Q: What does r2SCAN give for interstitial O at the coincidence interface of IrAl(110) with O-terminated α-quartz SiO2(0001) (most stable interstitial site, one solute atom per 1.27 nm², matched at 10:6 surface cells, rotated by 0°, SiO2 strained by 1.4% and -0.6%) (remark: not checked against measurements; an idealized interface, with no sites tried inside the SiO2; the partner has distorted; may depend strongly on the coverage; the host has moments that may be an artifact)?
A: The E_segr vs interstitial solute in bulk IrAl (<0 = bound) is -4.02 eV.